Simulation summary

* SiHCl2 adsorbed on Si-terminated PtSi(011) (axes b < a < c) precovered with 6.3 Cl per nm², 1.58 nm² surface supercell: rev-vdW-DF2 (remark: this method missed its lab check on clean surfaces) formation energy referenced to gas-phase HCl, SiH4 and H2 -1.73 eV, ΔE_ads relative to the clean surface (positive = weaker adsorption) 0.90 eV
* near-interface carbon interstitial in SiO2/4H-SiC(11-20), 4.6 Å into the amorphous SiO2 from interface 2, bonded to 1 O + 1 Si at charge +2, bonded to 1 O + 2 Si at charge -2, Fermi level at the VBM of 4H-SiC, against graphite: hybrid DFT (HSE06) (remark: one site in one model; includes a wider rearrangement of the stack; not checked against measurements) E_form(q = +1) 4.33 eV, E_form(q = 0) 4.64 eV
* atomic Ni adsorbed on Ni-terminated δ-Ni2Si(100) (axes b < a < c) precovered with 15.3 Si per nm², 1.05 nm² surface supercell: RPBE//rev-vdW-DF2 (remark: the same calculation in rev-vdW-DF2 missed its lab check on clean surfaces) ΔE_form vs. Ni(s) -0.50 eV, ΔE_ads relative to the clean surface (positive = weaker adsorption) -0.42 eV
* a-InGaZnO (In:Ga:Zn = 1:4:1) with one O atom replaced by N, site: O, original coordination: 3 Ga (1.85, 1.91, 2.01 Å), Fermi level: CBM, reference states: ½N2 and ½O2: DFT (r2SCAN) (remark: a learned potential made the glass; not checked against measurements, and a related check on crystals missed; one site in one model; includes a lasting rearrangement of the glass) E_form, charge state -1 3.61 eV
* atomic O on CH2CHCH2-precovered Ru(0001) (2.9 CH2CHCH2/nm²), 1.02 nm² surface supercell: rev-vdW-DF2 (remark: this method missed its lab check on clean surfaces) formation energy (reference species: H2O(g), H2(g)) -0.64 eV, ΔE_ads relative to the clean surface (positive = weaker adsorption) -0.01 eV
* NH2NH on Ir(211) with 1.6 hfac nm⁻² preadsorbed, 1.82 nm² cell, hfac: hexafluoroacetylacetonate: optB88-vdW//rev-vdW-DF2 (remark: the same calculation in rev-vdW-DF2 missed its lab check on clean surfaces) formation energy (reference species: NH3(g), H2(g)) -0.08 eV
* CH3CHOH adsorbed on Mo(110) precovered with 3.6 PF3 per nm², 1.12 nm² cell: rev-vdW-DF2 (remark: this method missed its lab check on clean surfaces) formation energy referenced to gas-phase CH4, H2O and H2 0.74 eV, ΔE_ads relative to the clean surface (positive = weaker adsorption) -0.24 eV
* interstitial O in a-InGaZnO4 cooled at a rate of 270 K ps⁻¹, at a site where it rests at charge 0 as a peroxide ion, with O bonded to Ga at 1.84 Å, Zn at 2.01 Å, and O bonded to In at 2.13 Å, Fermi level at the conduction band minimum, against ½O2: DD-PBE0 (remark: a learned potential made the glass; not checked against measurements, and a related check on crystals missed; one site in one model) E_form, charge state -2 -2.02 eV